DFT results

With r²SCAN shifted to the HSE06 gap, we obtain for PbCdF6 (#163) a refractive index n (λ → ∞) of 1.58, an optical dielectric constant of 2.49, a RI at 589 nm of 1.60, a Δn(λ → ∞) of 0.017, a birefringence (λ = 589 nm) of 0.018 and an Abbe number Vd of 35.

With r²SCAN+rVV10, we obtain for Sr3GaO (Pm-3m) a stiffness coefficient c11 of 78.6 GPa, a stiffness coefficient c12 of 28.4 GPa and a stiffness coefficient c44 of 34.9 GPa.